Se on the S site (Se_{S}) in a sheet of YSI (1 in 12) was studied in LDA (remark: doubtful: it includes the strain energy of another functional's geometry), where its substitution energy equals 0.64 eV. The (110) surface of Nb3Cr in Fm-3m (9.0 Å film) was studied in SOGGA, where its surface energy equals 2.58 J/m2. Na on the Ca site (Na_{Ca}) in CaAg2In2 in Fmmm, no. 69 (1 in 6) was studied in GGA-PBEsol, where its density of states within about 0.4 eV of the Fermi level equals 0.439 states/eV per atom. Within GGA-PBEsol, a (101) thin film of RhAuIn4 (about 7 Å thick ({111} on the underlying cubic axes), with Tl for the outermost In) (remark: doubtful) is found to have a density of states within about 0.2 eV of the Fermi level of 0.543 states/eV per atom.